DFT results

## CuCaSrSb₂ [Cmc2₁, orthorhombic]
r²SCAN+rVV10 results
density of states at the Fermi level: 0.53 per eV per atom

## La₂SeS₂ [Immm, orthorhombic]
HSE06 results
calculated band-gap energy: 2.99 eV